- SnSi4Ge2C (space group Pm), +2% biaxial strain in the (001) plane: DFT-PBEsol computed electronic band gap 0.0 eV
- Cs3O4F (space group I4/mmm): DFT-PBEsol computed electronic band gap 0.0 eV
- K2ZnO2 (space group Ibam): DFT-HSE06 computed electronic band gap 3.7 eV
- CrVMoTiC2 (space group P4mm, no. 99): HSEsol computed electronic band gap 0.0 eV
- As2Se3 (space group C2/m, no. 12): evGW0@r2SCAN computed electronic band gap 1.1 eV [experiment: As2Se3 (amorphous): optical gap = 1.7 eV (optical absorption edge)]
- GaP (space group P42/mnm, no. 136): GLLB-SC computed electronic band gap 1.9 eV [experiment: GaP (F-43m): band gap = 2.26 eV (approximate)]
- TiAg2NaF7 (space group Cm, no. 8): GW (G0W0 from r2SCAN) computed electronic band gap 4.7 eV
- InBaGeH (space group P3m1, no. 156): SCAN computed electronic band gap 0.3 eV